DFT results

CuZnBS3 (space group Cc) was studied in HSEsol, where its calculated smallest valence-to-conduction band separation at the same k-point equals 2.79 eV, its mass per unit volume equals 4.21 g/cc and its energy above the convex hull of competing phases equals 39 meV per atom.
Within r²SCAN, CoF₃ (space group #167) is found to have a calculated smallest valence-to-conduction band separation at the same k-point of 1.10 eV.
MnHfF₆ (space group #148) was studied in r²SCAN, where its calculated smallest valence-to-conduction band separation at the same k-point equals 4.39 eV.
AgInS₂ (space group #166) was studied in HSE, where its calculated smallest valence-to-conduction band separation at the same k-point equals 0.86 eV. As measured, AgInS2 (chalcopyrite, I-42d) has a band gap of 1.91 eV (300 K, direct, photoconductivity).
vacancy-ordered double perovskite Cs₂HfBr₆ (space group #225) was studied in HSE, where its calculated smallest valence-to-conduction band separation at the same k-point equals 4.40 eV.
Within r²SCAN+U, Li₃FeO₄ (space group #31) is found to have a calculated smallest valence-to-conduction band separation at the same k-point of 0.80 eV.
scheelite CaWO₄ was studied in GGA-PBE, where its calculated smallest valence-to-conduction band separation at the same k-point equals 4.12 eV.
PbAu2O4 (space group I41/a) was studied in GGA-PBE, where its calculated smallest valence-to-conduction band separation at the same k-point equals 0.91 eV.